compound  method  binding energy of NF3 [kJ mol⁻¹]  density [g/cc]  D_i [Å]  pore limiting diameter [Å]
Mg2(difluoroterephthalate)(terephthalate)(dabco) at +1% strain  Ours   (PBE-D3)  16.7  0.716  9.36  7.6